Computed values

compound	space group	system	method	remark	result
Zr2Al	I4/mmm	-	EAM (force field)	-	V/N 21.9 Å³ per atom
Ti4NbCo	P4/mmm	-	PBEsol	-	lowest optical phonon frequency at Γ (imaginary shown as negative) 83.81 cm^-1
TlAs	P4/nmm	-	r²SCAN+rVV10	-	V/N 25.0 Å³ per atom
NbMnFeSn	F-43m	-	optPBE-vdW	-	lowest optical phonon frequency at Γ (imaginary shown as negative) 170.5 cm^-1
AuMgBi	C2/m	fixed AgMgBi cell	MS-PBEl	-	density of electronic states g(E) within roughly 0.2 eV on either side of the Fermi level 0.302 states/eV per atom
BaSrCrTaO6	F-43m	at 6 GPa	PBEsol+U	not the ground state	magnetization M 0.30 Bohr magnetons per atom
L10 NbIr	-	(110) biaxial strain, ε = +0.8%	HSE06	-	density of electronic states g(E) within roughly 0.2 eV on either side of the Fermi level 0.675 states/eV per atom; mean Fermi velocity ⟨vF⟩ 7.305 10⁵ m/s; strain-induced change in total energy 2.718 meV/atom; avg. in-plane stress (+ = tension) 3.264 GPa
chalcopyrite cadmium silicon arsenide	-	+2% biaxial strain in (100), no Poisson relaxation	PET-MAD-S 1.6 (machine-learned potential)	-	lowest optical phonon frequency at Γ (imaginary shown as negative) 57.44 cm^-1